First-principles data

When vacancy-mediated migration of Be in TiN (titanium nitride) (space group Fm-3m, No. 225) (on N's site, paired with a vacancy of N) is calculated with optB86b-vdW on r²SCAN geometries (remark: the same calculation in r2SCAN missed its lab check), the activation energy for diffusion with a frozen-in vacancy concentration is 2.20 eV.
When the fourth transition state in the aqueous cleavage of the Si-N bond of Si(OSiH3)2(NH2)-NHSiH3 (a cluster model of silicon oxynitride) by F⁻ with NH4⁺ (3 further explicit waters, etchant at 1 mol/L, its parts already together, associative path; at this point: H transfer) is calculated with B3LYP-D4/C-PCM, the Si–N(leaving group) distance is 1.784 Å and the magnitude of the imaginary frequency ν‡ is 503 cm^-1.
When the aqueous equilibrium [Fe(H2O)6]³⁺ + C7H5O2⁻ ⇌ [Fe(C7H5O2)(H2O)5]²⁺ + H2O (ligand, in any protonation state: benzoate) is calculated with LC-ωPBE-D3(BJ)/SMD//B3LYP-D4 with no outer waters (remark: the same calculation in ωB97M-V/SMD missed its lab check; the method's mean absolute error on like measurements is 10.4 log units), the log10 K_assoc at T = 25 °C is 14.7.
When gaseous Bi(NMe2)3 (name: tris(dimethylamido)bismuth) is calculated with G0W0@ωB97X-D3(BJ)//ωB97X-D3(BJ) (remark: not checked against measurements), the binding energy of the occupied level numbered 20 from the HOMO, degenerate sets counted once is 27.0 eV.
When the conversion of adsorbed CHCHCHCHCCH2C and adsorbed oxygen into adsorbed CHCCHCHCCH2C and adsorbed OH on Ir(100) is calculated with harmonic transition-state theory on r²SCAN+rVV10//rev-vdW-DF2 (remark: the same calculation in rev-vdW-DF2 missed its lab check on barriers), the log10 of the forward reaction rate per site in s⁻¹ at unit coverages and 200 °C is -2.5, the log10 of the forward reaction rate per site in s⁻¹ at unit coverages and 300 °C is 0.3, the log10 of the forward reaction rate per site in s⁻¹ at unit coverages and 400 °C is 2.2 and the log₁₀(k_−1/s⁻¹), reverse step, per site with θ = 1 for each reacting adsorbate, T = 300 °C is -5.1.
When an ordered monolayer of the sulfonic acid C4H10O3S (R-SO3H → RSO3* + H*, R = butyl, H* on a surface anion) on bare SnO2(110) in the rutile structure is calculated with rev-vdW-DF2 (remark: not checked against measurements; sensitive to the slab's thickness; a small difference, which magnifies errors), the incremental reaction energy per added molecule (2.33 → 3.11 nm⁻², negative if exothermic) is -1.8 eV.
When S on As's site next to a vacancy of Ga in zinc-blende GaAs (space group F-43m) (charge 0, spin 1, about Cs symmetry, nucleus: As with 4 Ga at 2.45 to 2.47 Å, 4.07 Å from the atom with the most spin, mean of 2 alike) is calculated with PBEsol on HSE06 geometries (remark: the ground state is unsure), the C_Q(⁷⁵As) is 6.97 MHz and the integrated spin magnetization in the atom's Voronoi volume is 0.040 electrons.
When Zn2SnO4 (P4122) with substitutional Zr_Zn on 3.12% of Zn sites, 7.7×10²⁰ /cm³ (periodic array of neutral dopants, site beside 6 O, at the undoped r2SCAN lattice, site symmetry 2, no spin-orbit coupling) is calculated with LAK on r²SCAN geometries (remark: not checked against measurements; another form is close in energy, and other methods may prefer it), the doped-to-undoped band velocity ratio at the Fermi surface, corrected for supercell band folding is 0.98, the Fermi-surface spectral weight of the unfolded band is 98 %, the contribution of zirconium orbitals to the band on the Fermi surface (FS) is 0.7 % and the replaced-atom character of the undoped band at the Fermi surface is 0.6 %.
When one F atom captured by the Nb monovacancy in NbB2 (niobium diboride) (space group P6/mmm, No. 191) (F next to 1 B, host B displaced off the lattice sites) is calculated with DFT-r2SCAN (remark: the real crystal is probably full of vacancies, unlike this ideal one; rough, from a coarse k-mesh), the relaxation volume is 0.1 Å3.
When the reaction Si2H6* → SiH3SiH2* + H* on Si-terminated TaSi2(10-12) precovered with 11.8 Si per nm² (1.53 nm² cell) is calculated with optB88-vdW//rev-vdW-DF2 (remark: the same calculation in rev-vdW-DF2 missed its lab check on clean surfaces' barriers), the forward barrier E_a,fwd, referenced to the adsorbed reactant is 0.77 eV, the reverse activation energy relative to the separately adsorbed products is 1.93 eV and the transition-state energy relative to the gas-phase reactant is 0.20 eV.
When a bilayer of BiTeI (Te-Bi-I from the bottom) on BiTeI (I-Bi-Te from the bottom) sliding from AcB CaB to AcB AbC stacking (sites lettered from the bottom, anions in capitals) is calculated with r²SCAN+rVV10 (remark: this method missed its lab check), the width of a shear domain wall in the Frenkel–Kontorova model is 2.68 nm.
We ran DFT-HSE06 on interstitial O near the interface of amorphous SiO2 on amorphous InGaZnO4 (model 2) (1.1 Å into the amorphous SiO2 from interface 2, bonded to 1 In + 1 O at charge +1, bonded to 3 In at charge -2) (remark: one site in one model; the defect moves or rebonds away from this site; its depth differs with its charge; this method missed its lab check; includes rebonding) and found that its vertical trap level E_T − E_V(a-InGaZnO4) for charge +1 → 0 is 3.01 eV, its reorganisation energy released in charge state 0 after vertical charge transition from +1 is 1.78 eV and its total mass-weighted displacement, +1/0 is 15.1 amu^½ Å.
When the reaction Hf* + 4 F* + 4 CH3OH(g) → Hf vacancy + Hf(OCH3)4(g) + 4 HF(g) at a top Hf atom (originally bonded to 6 F) on amorphous HfF4 (1.39 nm² cell) is calculated with r²SCAN+rVV10 (remark: this method missed its lab check on which materials etch; one site of one small amorphous model), the ΔE_overall per atom removed is 4.88 eV.
We ran TASK on r²SCAN geometries on ZnO (P63mc) with S on 1.39% of the O sites (5.9×10²⁰ cm⁻³) (periodic array of neutral dopants, at the undoped r2SCAN lattice, no spin-orbit coupling) (remark: the same calculation in HSE06 missed its lab check) and found that its calculated energy gap change due to doping, between the band edges of host character is 0.022 eV.
When Ag incorporated on the Ga sublattice (Ag_Ga) in β-gallium oxide (charge +1, spin 1/2, on the Ga site with 6 O at a mean 2.00 Å, about C1 symmetry, nucleus: O with 3 Ga at 1.92 to 2.13 Å and 1 Ag at 2.04 Å, 2.7 Å from the atom with the most spin) is calculated with PBEsol on HSE06 geometries, the isotropic hyperfine interaction with the oxygen-17 nucleus is -13.4 MHz, the anisotropic ¹⁷O hyperfine coupling constant b (A∥ = a + 2b) is -7.19 MHz, the e²qQ/h for ¹⁷O is -4.85 MHz and the integrated spin magnetization in the atom's Voronoi volume is 0.041 electrons.
We ran rev-vdW-DF2 on the reaction Ni(CO)4* → Ni(CO)3* + CO* on Ni-terminated δ-Ni2Si(100) (axes b < a < c) precovered with 4.8 I per nm² (1.05 nm² cell) (remark: the saddle has no imaginary mode on a rigid slab; the layer rearranges into a higher form than its reference, and a lower one may exist) and found that its transition-state Ni–C bond length for the bond being broken is 2.37 Å, its net QTAIM charge on the adsorbate in the transition state is -0.63 e and its zero-point energy contribution to the forward activation barrier is 0.00 eV.
We ran r²SCAN on r²SCAN+rVV10 geometries on a free-standing ZrO2 slab (parent phase: monoclinic P21/c, orientation: (-111), cation layers: 6) (with 2 H2O taken up on each face, doped with 1 Si for Zr per 44 Å² cell, dopants in the second cation layer) (remark: not checked against measurements; sensitive to the arrangement of H) and found that its vacuum-level offset of the doped film minus that of the undoped film (dopant-side face relative to the opposite face) is -0.58 eV.
When an N atom (bonded to 2 C and Si) of intact adsorbed SiMe2(NMe2)2 on buckled-dimer Si0.5Ge0.5(100)p(2×2) surface without adsorbates (coverage 0.82 per nm²) is calculated with r²SCAN ΔSCF on r²SCAN+rVV10 geometries (remark: its lab check passed, but had no case like this; one random arrangement of the alloy; at best metastable, as a reacted form is lower), the N 1s BE (vs. E_vac of the adsorbate-free surface, one-point calibration to experiment) is 404.52 eV.
When a Ga atom (bonded to 4 O; to 5 O without the defect; 3.81 Å from the defect) at an O vacancy (charge +2; the missing O was bonded to 3 Ga; nearest metals Ga at 1.9 Å, Ga at 2.2 Å, Ga at 2.8 Å, Ga at 3.0 Å and Ga at 3.3 Å) in amorphous In-Ga oxide (In:Ga = 1:5) is calculated with HSE06 on r²SCAN geometries (remark: such values missed their lab check; a learned potential made the glass; includes a lasting rearrangement of the glass), the C_Q(⁷¹Ga) is -28.2 MHz.
We ran r²SCAN ΔSCF on r²SCAN+rVV10 geometries on a C atom (bonded to 3 H and C, and to Ru of the surface) of intact adsorbed Hf(MeCp)2Me(OMe) on bare Ru(0001) (coverage 0.63 per nm²) (remark: its lab check passed, but had no case like this; partly dissociated, with a bond stretched by over 18%; at best metastable, as a reacted form is lower) and found that its C 1s binding energy (referenced to the Fermi level, calibrated to one measured line) is 284.41 eV.
We ran HISS on V_O near the interface of orthorhombic HfO2 with its (100) face on amorphous Al2O3 (5.8 Å into the orthorhombic HfO2 from interface 2, at a site bonded to 3 Hf) (remark: one site in one model; a metastable level in HSE06; the same calculation in HSE06 missed its lab check) and found that its ε(0/-1) − E_VBM (orthorhombic HfO2) is 6.21 eV and its ε(-1/-2) − E_VBM (orthorhombic HfO2) is 6.13 eV.
When Be incorporated on the Si sublattice next to P incorporated on the C sublattice (Be_Si–P_C) in 4H-silicon carbide (space group P6_3mc, No. 186) (4H polytype, charge 0, spin 1/2, on the hexagonal site of Si and the quasi-cubic site of C, about C1 symmetry, nucleus: C with 1 Be at 1.81 Å and 3 Si at 1.85 to 1.86 Å, 3.0 Å from the atom with the most spin) is calculated with DFT-HSE06, the ¹³C hyperfine tensor eigenvalue with the smallest absolute value is 0.11 MHz, the intermediate-magnitude principal value of the ¹³C hyperfine tensor is 0.74 MHz, the A(¹³C) principal value (largest in magnitude) is 19.0 MHz and the part of the ¹³C hyperfine constant a_iso due to core-electron spin polarization is -6.83 MHz.
When aqueous-phase scission of the tantalum–oxygen bond in TaO(OH)2-OTaO(OH)2 (a molecular model for Ta2O5) by H3PO4 (no further explicit waters, etchant at 1 mol/L, a path on which the metal first binds the new group) is calculated with LC-ωPBE-D3(BJ)/SMD//B3LYP-D4 (remark: this method missed its lab check; includes the metal's uptake of water; the metal may hold too few waters; forms with a further bridge, which can be much lower, were left out), the Gibbs free energy of the reactant complex relative to the separated reactants at 25 °C is -16.6 kJ mol⁻¹, the activation free energy from the separated reactants to the first transition state (Ta–O bond formation) at 25 °C is -14.5 kJ mol⁻¹, the relative Gibbs energy of intermediate 1 (bond intact, new group other than H2O on the metal center, 25 °C, separated reactants = 0) is -58.7 kJ mol⁻¹, the free energy of the second transition state (formation of the Ta–O bond) relative to the isolated reactants at 25 °C is -46.6 kJ mol⁻¹, the ΔG(IM2) relative to isolated reactants (bond unbroken, new metal-bound group other than H₂O, T = 25 °C) is -84.8 kJ mol⁻¹ and the relative Gibbs energy of TS3 (Ta-O scission, 25 °C, separated reactants = 0) is -17.3 kJ mol⁻¹.
When polar orthorhombic (Pca21) ZrO2 with Sc on 3.12% of the cation sites and Cl on 1.56% of the anion sites (stress-free, one quasi-random Zr31ScO63Cl cell, lowest unconstrained path found for polarization reversal in 32 formula units) is calculated with DFT (LDA) (remark: not checked against measurements; the saddle is unconfirmed), the energy barrier to polarisation reversal, ΔE_b is 40.3 meV per formula unit.
We ran HSE06-D3(BJ)//r²SCAN+rVV10 on the reaction O-SiH2(NHtBu)* + OH → O-SiH(NHtBu)* + H2O (hydrogen abstraction by a radical; following O-H* + SiH2(NHtBu)2 → O-SiH2(NHtBu)* + tBuNH2; the grafted Si is bonded to one O of the surface) on α-cristobalite SiO2(101) with a single-silanol density of 4.9 nm⁻² (1.63 nm² cell) (remark: not checked against measurements; no saddle was found) and found that its overall E_a (max. rise from any state to a later state, incl. desorption) is 0.16 eV.
When gaseous CFBrI2 (name: bromofluorodiiodomethane) is calculated with binary-encounter-Bethe (BEB) theory on G0W0 levels//ωB97X-D3(BJ) (remark: not checked against measurements), the total ionization cross section at an incident electron energy of 70 eV is 17.3 Å², the total ionization cross section at an incident electron energy of 100 eV is 16.2 Å², the total ionization cross section at an incident electron energy of 200 eV is 12.3 Å², the total ionization cross section at an incident electron energy of 500 eV is 7.02 Å² and the total ionization cross section at an incident electron energy of 1000 eV is 4.20 Å².
We ran DFT-HSE06 on La on Hf's site next to W on Hf's site in monoclinic HfO2 (space group P21/c) (charge -1, spin 1, about C1 symmetry, nucleus: W with 7 O at 1.97 to 2.21 Å, part of the defect and with the most spin) (remark: transition-metal guests' couplings missed their lab check; much of the isotropic part may be the PAW potential's error; the PAW potential made test molecules' isotropic parts too large; the orbital term is left out, and may be large; the isotropic part lacks core polarization; in a test radical the isotropic part was over 25% off the all-electron value) and found that its smallest-magnitude principal value of A(¹⁸³W) is -159 MHz, its tungsten-183 principal hyperfine parameter (middle by magnitude) is -178 MHz and its A(¹⁸³W) principal value (largest in magnitude) is -198 MHz.
When an O atom (neighbours Zn at 1.87 Å (which has 4 O), Ga at 1.88 Å (5 O), Zn at 1.95 Å (4 O)) in amorphous Ga-Zn oxide (Ga:Zn = 2:1) (defect-free, quenched sample 8, 1 eV broadening, energy scale calibrated to ZnO's measured peak) is calculated with r²SCAN with half a core hole (remark: such values missed their lab check; a learned potential made the glass), the leading-edge position of the O K-edge XAS at σ_abs = 0.25 Mb is 531.92 eV, the center of gravity of the O K-edge absorption from 528 to 548 eV is 539.27 eV, the E_peak (O K-edge XAS, peak 1 of 3) is 535.1 eV, the energy of the 2nd of 3 peaks in the O K-edge XANES is 542.5 eV and the E_peak (O K-edge absorption, peak 3 of 3) is 546.7 eV.
When the vapor-phase conversion of [Co(tmeda)Cl2] and SiH(CH3)3 into [CoH(tmeda)Cl] and SiCl(CH3)3 via exchange of ligands (tmeda: tetramethylethylenediamine) is calculated with ωB97M-V//ωB97X-D3(BJ), the Eckart κ(T) for the highest transition state at T = 100 °C is 1, the Eckart κ(T) for the highest transition state at T = 200 °C is 1, the Eckart κ(T) for the highest transition state at T = 300 °C is 1 and the Eckart κ(T) for the highest transition state at T = 400 °C is 1.
We ran harmonic transition-state theory on optB88-vdW//rev-vdW-DF2 on the reaction H2* + F* → HF* + H* on Al-terminated D023-ZrAl3(110) (remark: the same calculation in rev-vdW-DF2 missed its lab check on barriers; no saddle was found on the path) and found that its log10 of the forward reaction rate per site in s⁻¹ at unit coverages and 200 °C is -6.6, its log10 of the forward reaction rate per site in s⁻¹ at unit coverages and 300 °C is -3.5, its log10 of the forward reaction rate per site in s⁻¹ at unit coverages and 400 °C is -1.3 and its log₁₀(k_−1/s⁻¹), reverse step, per site with θ = 1 for each reacting adsorbate, T = 300 °C is 12.0.
We ran r²SCAN+rVV10 on the reaction Si-O + HBr → Si-Br + H-O of one molecule with one Si-O bond in amorphous Hf2Si2O5N2 (at one 1.67 Å bond picked as typical, with the attacked Si bonded to 2 O and 2 N, and the leaving O to 2 Si at an angle of 129° to the bond, in the product) (remark: a learned potential made the glass; other bonds change too) and found that its internuclear distance r between the attacked silicon and the leaving oxygen is 3.14 Å, its Si–Br_mol distance at the attacked Si is 2.28 Å, its distance between the attacking molecule's bromine and the transferring hydrogen is 2.27 Å and its O(leaving)–H(transferred) distance is 0.98 Å.
When Ge incorporated on the La sublattice next to an O self-interstitial (Ge_La–O_i) in hexagonal lanthanum oxide (space group P-3m1, No. 164) (charge -1, C1 but nearly Cs symmetry, local vibrational mode: the 3rd highest of 5, mostly of atoms other than the defect's O) is calculated with RPBE at r²SCAN's lattice (remark: its lab check passed, but had no case like this; the structure may be metastable in r2SCAN; the structure changed as it relaxed), the harmonic wavenumber is 621 cm^-1.